Calculated properties

Formula, Method, Remark, "Reaction energy of As-for-Al substitution by AsH3 gas, with 3/2 H2(g) and solid Al as by-products [eV]"
As in place of one Al atom 4.0 Å below the Al-terminated Al3Ta(110) surface, BEEF-vdW on rescaled rev-vdW-DF2 geometries, the same calculation in rev-vdW-DF2 missed its lab check on pure metals, 0.33